* bare Ru(0001) as against amorphous HfO₂ with 6.7 × 10¹⁴ OH/cm², initial uptake of dichlorobis(cyclopentadienyl)hafnium after the inhibitor bis(dimethylamino)dimethylsilane (100 Pa; a layer with a one-molecule gap in each cell wherever it stays), precursor pressure at the surface 10 Pa: transition-state theory on optB88-vdW//r2SCAN+rVV10 (no better than guessing on published processes) (remark: r2SCAN+rVV10 missed its lab check on sticking probabilities; first steps on ideal surfaces, not a film's selectivity; one patch of a glass that a learned potential made; the limits are for a further step that takes 1 s or no time; this approach missed its lab check on selectivity; uptake on HfO2 is rough; uptake on Ru(0001) is rough) lower limit of log10 of the uptake-rate ratio Ru(0001)/HfO₂ at 150 °C -10.9, lower limit of log10 of the uptake-rate ratio Ru(0001)/HfO₂ at 250 °C -12.4, lower limit of log10 of the uptake-rate ratio Ru(0001)/HfO₂ at 350 °C -9.3, orders of magnitude by which uptake on Ru(0001) is faster than on HfO₂ at 150 °C, upper limit 3.9, orders of magnitude by which uptake on Ru(0001) is faster than on HfO₂ at 250 °C, upper limit 0.9, orders of magnitude by which uptake on Ru(0001) is faster than on HfO₂ at 350 °C, upper limit 0.4